DFT results

the reaction Ir(Me-amd)(CO)2* → Ir(CO)2* + Me-amd* on Ir(111) precovered with 5.0 C2H5 per nm², 1.61 nm² cell, Me-amd: N,N'-dimethylacetamidinate by harmonic transition-state theory on optB88-vdW//rev-vdW-DF2 (remark: the same calculation in rev-vdW-DF2 missed its lab check on clean surfaces' barriers; the barrier may be far too high, as the path may not begin at the reactant's lowest pose; the saddle has no imaginary mode on a rigid slab; the saddle is mainly another motion than the bond's breaking; may be too fast, as any rise to the separated fragments isn't counted) -> log₁₀ of the forward rate constant kf (s⁻¹) at 200 °C -4.6, log₁₀ of the forward rate constant kf (s⁻¹) at 300 °C -1.8, log₁₀ of the forward rate constant kf (s⁻¹) at 400 °C 0.1, decadic logarithm of the reactive sticking coefficient at 300 °C in the absence of blocking by the layer -12.4
the aqueous cleavage of the Si-Ge bond of SiH3-GeH3 (a cluster model of SiGe) by OH⁻ with N(CH3)4⁺, 3 further explicit waters, etchant at 1 mol/L, its parts already together, associative path by LC-ωPBE-D3(BJ)/SMD//B3LYP-D4 (remark: this method missed its lab check; the change with temperature is unreliable; ωB97M-V's barriers for Ge and SiGe are far above those from measured etch rates) -> per-bond log10 TST rate (rate in s⁻¹) for 1 M preassociated etchant at T = 80 °C 4.0
pristine (111) facet of Al, ordered monolayer of the thiol C4H10S (R-SH → RS* + ½ H2, R = butyl), coverage 4.15 molecules nm⁻², 2 per surface cell by r2SCAN+rVV10 on rev-vdW-DF2 geometries (remark: not checked against measurements) -> work function of the surface without the monolayer 4.15 eV
Al3Zr [I4/mmm], interstitial C next to a vacancy of Al, vacancy on the 4c Al site, D023 structure by r2SCAN + defect scattering theory (remark: not checked against measurements) -> orientationally averaged specific residual resistivity (dilute limit) 20.8 μΩ cm per at.%, Δρ0,a/c in the dilute limit 12.5 μΩ cm per at.%, Δρ0,c per at.% in the dilute limit 37.4 μΩ cm per at.%
Sc2O3 in non-crystalline form, one Ne atom, at one cell's bottleneck, in a ring of 4 Sc and 4 O atoms, centred 1.54 Å from the nearest atom of the undisturbed glass, closest contact Ne to Sc 2.23 Å by transition-state theory on r2SCAN+rVV10 (remark: not checked against measurements; a learned potential made the glass; bonds of the glass change; uncertain by an order of magnitude or more; a real film may be far more permeable) -> log10 permeability coefficient (mol m⁻¹ s⁻¹ Pa⁻¹) for that cell at 25 °C, dilute gas -55.6, log10 permeability coefficient (mol m⁻¹ s⁻¹ Pa⁻¹) for that cell at 200 °C, dilute gas -40.2, log10 permeability coefficient (mol m⁻¹ s⁻¹ Pa⁻¹) for that cell at 400 °C, dilute gas -32.5
hydroxylated rutile SnO2(110), with 4.7 terminal OH and 4.7 bridging OH per nm², reaction OH* + N2H4 → NHNH2* + H2O (surface group's replacement), 1.29 nm² cell by transition-state theory on HSE06-D3(BJ)//r2SCAN+rVV10 (remark: not checked against measurements; a spin crossing wasn't calculated; charge probably enters the slab's conduction band, so it's sensitive to the k-mesh and method; its electronic state is in doubt; sensitive to the slab's thickness) -> log10 of the rate constant in s⁻¹ from the adsorbed state at 300 °C 1.9, log10 of the rate constant in s⁻¹ from the adsorbed state at 400 °C 3.6
zinc-blende GaP [No. 216], Mg replacing Ga next to the P vacancy, charge -2, atom: Mg with 3 P at 2.52 to 2.62 Å and 1 Ga at 2.87 Å, part of the defect by r2SCAN ΔSCF (remark: such values missed their lab check, which had only other elements; one k-point can split like atoms by about 0.3 eV; the frozen core may make Mg's shifts 10 to 20% too large) -> Mg 2p core-level binding energy shift relative to substitutional Mg on the Ga site in charge state -1 0.50 eV, initial-state Mg 2p binding-energy shift with respect to the Mg_Ga defect with charge -1 0.67 eV, final-state contribution to the Mg 2p core-level shift relative to Mg on the Ga site in charge state -1 -0.17 eV
HfSiO4 [No. 141], Gd replacing Si by r2SCAN with HSE06 band edges + a polaron self-interaction correction (remark: a charge may not be stable; the host's gap may be too narrow; the carriers probably lie mostly on the host's atoms; this method missed its lab check; 4f levels left out) -> (0/-) thermodynamic transition level above the valence band edge 2.32 eV, (0/-) thermodynamic transition level below the conduction band edge 4.93 eV
Ge4SeS3 [P-1], interstitial Ni, an ordered alloy, in the growth that favours it most, with chemical potentials relative to the elements of -0.74 eV for Ni by r2SCAN+rVV10 with HSE06 band edges (remark: a lower state may be missing; not checked against measurements) -> formation energy at the VBM for charge state +2 0.64 eV, formation energy at the VBM for charge state +1 0.85 eV, formation energy at the VBM for charge state 0 1.39 eV, formation energy at the VBM for charge state -1 3.05 eV, formation energy at the VBM for charge state -2 4.09 eV, formation energy with the Fermi level at midgap 1.39 eV
Si(110) surface with each topmost Si atom bonded to one H atom, etch step (*Si)(*SiH)SiF2 + F2(g) → (*Si)SiF3 + *SiHF (F2 breaking the Si-Si chain bond; once the site has reacted with 1 HF), simulation box with 1.25 nm² in-plane area by r2SCAN+rVV10 (remark: the molecule's second half may instead land elsewhere or escape) -> ZPE correction to the reaction energy (separated reactants → product) 0.11 eV
MgO [No. 225], Al hopping between interstitial positions, path: the lowest for long-range travel, charge +1 by DFT (r2SCAN) (remark: not checked against measurements) -> lowest eigenvalue of the saddle-point elastic dipole tensor relative to the orientation-averaged ground state (positive for lattice expansion) -7.2 eV, middle principal value of the elastic dipole difference between the transition state and the orientational average of the ground state, positive for expansion 0.8 eV, highest principal value of the activation elastic dipole tensor (saddle point minus orientation-averaged ground state, positive for expansion) 16.6 eV
B1 MgO with 4 substitutional Ba on the Mg sublattice per 16-formula-unit supercell, one quasirandom arrangement, vanishing stress tensor, sp. gr. P1, pseudocubic directions labeled so that a ≤ b ≤ c by r2SCAN+rVV10 (remark: not checked against measurements; the rock-salt cell is probably only metastable; the rock-salt cell is partly reconstructed) -> largest cell-angle deviation Δθ_max from 90° 5.2 deg
ML MoS2:F (F in place of S, 1.4 per nm²), recoil ejection of F from the surface, 1.40 nm² slab at 0 K, F launched at 5.063 eV along the outward normal from 0.27 Å below the top atom, 3 bonds to substrate Mo, single run by r2SCAN molecular dynamics (remark: the fragment may still share charge with the slab where its flight was stopped) -> instantaneous Ek of F in the surface-normal direction at 7.73 fs 4.21 eV, instantaneous Ek of F in the surface-normal direction at 16.59 fs 2.96 eV, instantaneous Ek of F in the surface-normal direction at 25.3 fs 2.18 eV, instantaneous Ek of F in the surface-normal direction at 37.49 fs 1.59 eV, instantaneous Ek of F in the surface-normal direction at 51.49 fs 1.24 eV, instantaneous Ek of F in the surface-normal direction at 64.27 fs 1.09 eV
cubic ZnSe, Li replacing Zn next to the H interstitial, charge 0, atom: Se with 1 Li at 2.39 Å and 3 Zn at 2.41 to 2.43 Å, 2.4 Å from the defect by HSE06 ΔSCF on r2SCAN geometries (remark: such values missed their lab check, which had only other elements) -> Se 3d XPS chemical shift relative to the defect-free host -0.36 eV
amorphous Ga-Zn oxide (Ga:Zn = 1:2), Zn atom (bonded to 4 O at 1.89 to 2.00 Å), defect-free, quenched sample 7 by r2SCAN with semicore states (remark: such values missed their lab check; a learned potential made the glass) -> ⁶⁷Zn quadrupolar coupling constant C_Q -9.8 MHz
polar o-Hf0.25Zr0.75O2 with 6.25% of the cations replaced by Si, stress-free, single Zr23Hf7Si2O64 special quasirandom structure, collective polarization reversal through the Pbcm intermediate with oxygen crossing the cation planes by DFT (r2SCAN) (remark: not checked against measurements; a more distorted form of the stress-free polar phase is lower) -> ferroelectric switching energy barrier 175.7 meV per formula unit, end-point energy difference of the switching path (final minus initial) at fixed dopant arrangement -1.2 meV per formula unit, Ps = ΔP/2 along the c axis 84.0 μC/cm²